{"compound": "In4AlPAs4", "space_group": "R3m, #160", "system": "-3% uniaxial strain along [11-20]", "method": "LDA", "strain energy per atom [meV per atom]": 6.546, "uniaxial tensile stress (negative in compression) [GPa]": -2.678}